Simulation summary

Calculations on As1 Ba2 Ga1 Pd6(11-20) surface in R-3m (9.9 Å film) with r2SCAN yield a mean nearest-neighbor separation of 2.610 Å, a film thickness t from the outermost nuclear positions of 9.093 Å and a smallest interatomic separation of 2.414 Å.
Calculations on Ca2 Ga1 Pt2 in P-1 with HSE06 yield an electronic density of states near the Fermi level (within about 0.4 eV) of 0.276 states/eV per atom.